Compound & Symmetry & Case & Method & Remark & Result \\
\hline
Si3As4 & Fd-3m & - & PBEsol+D3(BJ) & - & electronic DOS in a window of about ±0.4 eV centered on the Fermi energy 0.433 states/eV per atom \\
zinc-blende beryllium sulfide & - & -1.5% biaxial strain in the (111) plane, other dimensions held & G0W0+BSE & - & RI at 589 nm (incl. excitons) 2.428 \\
monoclinic LuSbI6 & C2 & - & r²SCAN+D3(BJ) & - & V/N 42 Å³/atom \\
monoclinic VHgBr4 & C2/m & - & rVV10 & not the ground state & lowest Γ-point phonon frequency excluding acoustic modes (imaginary reported as negative) 37.74 cm-1 \\
cubic ordered Mg0.75Hg0.25S & P-43m & +2% biaxial strain in the (110) plane & PBEsol & - & strain energy 5.090 meV per atom; average in-plane stress (tensile positive) 1.807 GPa \\
rhombohedral W4C3 & R3m & - & PBEsol & - & single-crystal elastic constant C33 534.0 GPa; single-crystal elastic constant C44 112.1 GPa; Poisson's ratio (Voigt–Reuss–Hill average) 0.351; isotropic aggregate V_P 5.677 km s⁻¹; S-wave velocity of the polycrystalline material 2.720 km s⁻¹; Debye temperature Θ_D from the average sound velocity 408.5 K \\
tetragonal Mg2CdZnO4 & P4mm & -4.5% biaxial strain in the (001) plane & revTPSS & - & theoretical E_g^dir 1.355 eV \\
In4NSb2As & Cm & - & LDA & - & electronic DOS in a window of about ±0.4 eV centered on the Fermi energy 0.159 states/eV per atom \\
orthorhombic Ga5PAsSb3 & Imm2 & at 1 GPa & HISS+SOC & - & theoretical band-gap energy 1.0 eV \\
cubic MnCoNiIn & F-43m & - & r2SCAN & - & E_form -0.2 eV atom⁻¹ \\
cubic TaWNbRu & F-43m & - & r2SCAN & - & theoretical band-gap energy 0.0 eV \\
Co4Pd5 & I4/mmm & - & MACE-MPA-0 (machine-learned potential) & - & single-crystal elastic constant C44 110.6 GPa; Poisson's ratio (Voigt–Reuss–Hill average) 0.323; isotropic aggregate V_P 5.076 km s⁻¹; S-wave velocity of the polycrystalline material 2.596 km s⁻¹; Debye temperature Θ_D from the average sound velocity 361.9 K \\